| Compound | Symmetry | Functional | Result |
|---|---|---|---|
| RbTlFe2Br8 | P-1 | HSE06 hybrid DFT | highest Fe on-site moment magnitude within atom-centered spheres 3.93 μB; highest Br on-site moment magnitude within atom-centered spheres 0.14 μB |
| tetragonal PtScCa | P4/nmm, no. 129 | r2SCAN meta-GGA | Im ε_inter at ħω = 0.5 eV 42; Im ε_inter at ħω = 0.75 eV 28; Im ε_inter at ħω = 1 eV 17; Im ε_inter at ħω = 1.25 eV 17; Im ε_inter at ħω = 1.5 eV 23; Im ε_inter at ħω = 2 eV 14 |